Simulation summary

Crystal; Symmetry; Theory; Result
monoclinic BaAg2SiTe2Se2; C2, no. 5; r2SCAN+rVV10 shifted to the HSE06 gap; "refractive index in the long-wavelength limit 2.74; ε∞ 7.52; real refractive index (589 nm) 3.08; Δn(λ → ∞) 0.211; 589 nm birefringence 0.341; direct-transition absorption onset at α = 1 × 10⁴ cm⁻¹ 2.07 eV"
orthorhombic LaCo2Zn; Pmma, no. 51; DFT-r2SCAN; "Zn 3d orbital occupancy per atom 9.9; occupied Zn 3d band center relative to the Fermi level -7.37 eV"
C16H10FNOS; P-1; r2SCAN+rVV10; "C 2p orbital occupancy per atom 2.8; occupied C 2p band center relative to the valence band maximum -4.55 eV; H 1s orbital occupancy per atom 0.7; occupied H 1s band center relative to the valence band maximum -5.57 eV; O 2p orbital occupancy per atom 4.6; occupied O 2p band center relative to the valence band maximum -3.14 eV"
Li2TlNp3Se6; C2/m; r2SCAN+rVV10; "Tl 6s orbital occupancy per atom 1.9; occupied Tl 6s band center relative to the valence band maximum -4.60 eV; Tl 6p orbital occupancy per atom 1.1; Np 6d orbital occupancy per atom 1.9; Np 5f orbital occupancy per atom 4.2; occupied Np 5f band center relative to the valence band maximum -0.80 eV"
HfOsAs; P-62m; DFT-r2SCAN; density 15.1 g/cm3
monoclinic YAu8Ga2; C2/m, no. 12; DFT-r2SCAN; "mean net atomic charge of Y from Bader analysis 1.90 e; mean net atomic charge of Au from Bader analysis -0.41 e; mean net atomic charge of Ga from Bader analysis 0.68 e"
trigonal Ta3V8Au; P3m1, no. 156; DFT-r2SCAN; "smallest vanadium–vanadium separation d_min 2.45 Å; nearest-neighbour Ta–V distance 2.90 Å; nearest-neighbour V–Au distance 2.91 Å"
K2CdSiO4; Pca21; r2SCAN shifted to the HSE06 gap; "refractive index in the long-wavelength limit 1.65; ε∞ 2.74; real refractive index (589 nm) 1.68; Δn(λ → ∞) 0.003; 589 nm birefringence 0.004; Vd 44"
monoclinic Y4AlAt5; C2/m, no. 12; r2SCAN+rVV10; "PDOS(EF) of yttrium 4d orbitals per eV per atom of Y 0.88; PDOS(EF) of aluminum 3p orbitals per eV per atom of Al 0.15; PDOS(EF) of astatine 6p orbitals per eV per atom of At 0.041"
monoclinic K3Ac(PO4)2; P21/m, no. 11; DFT-r2SCAN; "P 3p orbital occupancy per atom 1.1; occupied P 3p band center relative to the valence band maximum -4.68 eV; O 2p orbital occupancy per atom 5.0; occupied O 2p band center relative to the valence band maximum -2.35 eV"
tetragonal Ti4Pt5Al; P4/mmm, no. 123; DFT-r2SCAN; "real permittivity ε′ at 633 nm -0.23; imaginary dielectric function ε2(633 nm) 21"
orthorhombic NpBPO; Pmc21, no. 26; DFT-r2SCAN; ρλ along the worst axis 367 ×10⁻¹⁶ Ω m²